Computed values

Formula  Space group  Case  Method  Remark  Result
SnGe2Si3N8  No. 6  (001) plane strained biaxially by +2.4%  MACE-MPA-0 (machine-learned potential)  -  E(ε) − E(0) 11.12 meV atom⁻¹; mean biaxial stress (tension positive) 5.743 GPa
Sr3CaSe4  Cmmm  -2.4% biaxial strain in the (001) plane, other dimensions held  PBE  without LO-TO splitting  top zone-centre optical mode 202 cm^-1